Computed values

GGA-PBE predicts that the (111) face of LaIn3 [Pm-3m] (thickness t = 8.3 Å) has a work function of 3.56 eV.

PBE+D3 gives the (100) face of CaGa3Si [I4mm] (thickness t = 4.5 Å) a density of states within about 0.2 eV of the Fermi level of 0.577 states/eV per atom.

DFT-LDA predicts that a 2D form of tetragonal PbO (layer count 2) has an ionization energy of 4.66 eV.

GGA-PBEsol predicts that Mn2CdSi [P4/mmm] has a density of states within about 0.2 eV of the Fermi level of 0.562 states/eV per atom, a mean Fermi velocity of 3.843 10⁵ m/s, a spin polarisation near the Fermi level of -39.17 % and a largest spin moment on one atom of 2.187 μB.

rev-vdW-DF2 gives a 2D form of B2CSe [R3m] (layer count 2) a cleavage energy of 0.44 J/m2.

GGA-PBE gives CsRbAu2Se2 [Amm2] a volume of 37.7 Å³/atom.

HSE06@PBE predicts that the (11-20) face of ilmenite NaSbO3 [R-3] (thickness t = 5.3 Å) has a calculated band gap of 4.03 eV. In experiments on bulk NaSbO3 (ilmenite, R-3), the band gap is 3.6 eV.

DFT-LDA gives a Sn-for-Ga substitution (site 2 of 2) in Sc2InGa2N5 [R3m] (1/8 substitution) (remark: doubtful: it includes the strain energy of another functional's geometry) a substitution energy of 1.94 eV.